Calculated properties

Task: estimate the DFT-PBEsol result for monoclinic FeMnPtPd₂Ni₃ (Pm).
Answer: DOS within ~0.2 eV of E_F 0.947 states/eV per atom, spin polarization near E_F -52.15 % and largest atomic spin magnetic moment 3.428 Bohr magnetons